DFT results

crystal, symmetry, system, functional, result
tetragonal Ba3GaO5, I4/mcm, "neutral missing gallium atom, 36-site supercell", DFT (PBEsol), density of states within about 0.4 eV of the Fermi level 0.686 states/eV per atom
Hf2FeCu, Fm-3m, "neutral Cu-on-Hf antisite, 32-atom cell", TASK, density of states within about 0.4 eV of the Fermi level 0.746 states/eV per atom; spin polarisation near the Fermi level -30.54 %; net spin moment of the cell 4.482 μB; largest spin moment on one atom 2.284 μB
orthorhombic NbTa6W2, Immm, -, WC, density of states within about 0.4 eV of the Fermi level 1.071 states/eV per atom
cubic Pt7Cu, Fm-3m, "rhodium-for-platinum substitution (next to 12 Pt), 1 out of 28", r2SCAN meta-GGA, density of states within about 0.4 eV of the Fermi level 1.133 states/eV per atom